Calculated properties

A Ga atom (neighbours O at 1.81, 1.82 and 2.00 Å; nearest metal Ga at 2.65 Å; 2.53 Å from the defect) with the most spin in its sphere at an O vacancy holding one H (charge 0; as H on metal; the missing O was bonded to 2 Ga and 2 Zn; nearest metals Zn at 1.7 Å, Ga at 2.1 Å, Zn at 2.4 Å, Ga at 2.5 Å and Ga at 3.5 Å) in amorphous Ga-Zn mixed oxide with a molar Ga-to-Zn ratio of 2:1 was studied in LAK on r2SCAN geometries (remark: a learned potential made the glass; this form is never the stable one in HSE06), where its N$_s$↑ − N$_s$↓ in the atom's PAW sphere equals 0.083 electrons, its p-electron spin moment of the atom within its PAW sphere equals 0.085 electrons and its on-site d spin population (PAW sphere) equals 0.016 electrons.
an O vacancy with one H inside, in amorphous InGaO (cation ratio In:Ga = 1:2) (charge 0, with H bonded to Ga at 1.58 Å, Ga at 1.89 Å, In at 2.42 Å, and 2.51 Å from the nearest O) was studied in r2SCAN (remark: a learned potential made the glass), where its q$_{Bader}$(H) equals -0.44 e.
Within r2SCAN, Ce:Hf$_{0.5}$Zr$_{0.5}$O$_2$ in the antipolar Pbca phase, 6.25 cation% Ce (stress-free, one quasi-random Hf15Zr15Ce2O64 cell) is found to have a shortest pseudocubic lattice parameter of 5.056 angstrom, a length of the middle pseudocubic axis of 5.107 angstrom and a long-axis lattice parameter of the pseudocubic cell of 5.267 angstrom.
Mg substituting for Al paired with an N vacancy at the 180° domain wall on (10$\bar{1}$0) in wurtzite AlN (the zigzag inversion boundary IDB*, charge +2, defect at (0.333, 0.667, 0) and (0.333, 0.667, -0.5) of the non-polar parent's cell, one defect per 93 Å² of wall, wall moving held flat) was studied in r2SCAN on r2SCAN+rVV10 geometries (remark: not checked against measurements; uncorrected for its images' field, which can attract the wall), where its energy barrier for the DW to step through the point defect, easy direction of motion equals 2.111 eV, its energy barrier for the domain wall to step through the defect in the harder direction equals 3.375 eV, its E$_a$ for domain-wall motion past the defect (overall, easy direction) equals 3.792 eV and its ΔE$_{barrier}$ for the DW to pass the defect, overall, harder direction equals 3.839 eV.
antipolar orthorhombic (Pbca) Hf0.5Zr0.5O2 with Al on 6.25% of the cation sites and compensating vacancies on 1.56% of the O sites (clamped to the polar phase's (111) plane at +1% biaxial strain, in its own lowest orientation, one quasi-random Hf15Zr15Al2O63 cell) was studied in r2SCAN+rVV10, where its average effective coordination number of Al equals 4.8, its average bond length of Al equals 1.906 angstrom, its average effective coordination number of Hf equals 6.8, its average bond length of Hf equals 2.137 angstrom, its average effective coordination number of Zr equals 6.6 and its average bond length of Zr equals 2.146 angstrom.
Within LDA, an AbA BcB-stacked MoSe$_2$ bilayer at 0° twist (sites lettered from the bottom, anions in capitals, in an applied vertical field D/ε0, positive upward, atoms held fixed, steps are vacuum above minus below, without the applied field's own drop) (remark: not checked against measurements) is found to have a Δφ (D/ε$_0$ = -2 V/nm) of -2321.3 mV, a Δφ (D/ε$_0$ = -1 V/nm) of -1195.6 mV, a Δφ (D/ε$_0$ = -0.4 V/nm) of -520.2 mV, a Δφ (D/ε$_0$ = 0 V/nm) of -69.8 mV, a Δφ (D/ε$_0$ = 0.4 V/nm) of 380.6 mV and a Δφ (D/ε$_0$ = 1 V/nm) of 1055.8 mV.
Within RPBE, W–vacancy pair on the Si sublattice in pentatungsten trisilicide [I4/mcm, tetragonal] (remark: the same calculation in r2SCAN missed its lab check on diffusion in compounds) is found to have an effective E$_f$ of the defect in stoichiometric material at 300 °C of 0.91 eV.
Within r2SCAN+rVV10, the reaction Si2H6(g) → SiH3* + SiH3* (dissociative adsorption; the two halves go to facing atoms of two dimer rows) at whichever two nearby dimer atoms give the lowest path (bare Si and bare Si) on clean Si(001)-2×1 at an in-plane strain of −1.5% (2.29 nm² cell) (remark: not checked against measurements) is found to have a binding energy before reaction (negative if bound) of -0.63 eV and an E(product, best site found) − E(separated reactants) of -2.54 eV.